Computed values

[ωB97M-V//ωB97X-D3(BJ)] gas-phase oxidative addition Rh(EtCp)(CO) + PH3 → RhH(EtCp)(PH2)(CO) (remark: this method missed its lab check on transition metals' reaction enthalpies): enthalpy change from reactants to products at 298 K = -168.7 kJ/mol, reaction Gibbs energy ΔrG at 100 °C and 1 bar = -106.1 kJ/mol, reaction Gibbs energy ΔrG at 200 °C and 1 bar = -89.2 kJ/mol, reaction Gibbs energy ΔrG at 300 °C and 1 bar = -72.4 kJ/mol, reaction Gibbs energy ΔrG at 400 °C and 1 bar = -55.9 kJ/mol